Calculated properties

| Formula | Symmetry | System | Theory | Remark | Result |
|---|---|---|---|---|---|
| zinc metavanadate | Amm2, No. 38 | pressurized to 8 GPa | r2SCAN | doubtful: the result may have an error that comes from the set-up or the analysis | longest center-to-vertex distance in the V coordination polyhedron 1.827 Å |
| V2B3 | Cmcm | +1% uniaxial strain along [100] | r2SCAN | - | longest center-to-vertex distance in the V coordination polyhedron 2.362 Å; strain averaged over the two transverse directions -0.172 % |
| paramontroseite VO2 | Pnma | +1% biaxial strain in the (001) plane | r2SCAN | - | longest center-to-vertex distance in the V coordination polyhedron 2.079 Å; lattice strain Δd/d_0 of the (001) planes -0.817 % |
| calcium pyrovanadate | P-1, No. 2 | - | r2SCAN | - | longest center-to-vertex distance in the V coordination polyhedron 2.039 Å |
| Cs2FI3V | Immm, No. 71 | ε_[010] = +3%, uniaxial | HSE06 | - | longest center-to-vertex distance in the V coordination polyhedron 2.138 Å; strain averaged over the two transverse directions -0.557 % |
| NiPdV4 | Cmmm, No. 65 | - | r2SCAN | - | longest center-to-vertex distance in the V coordination polyhedron 2.853 Å |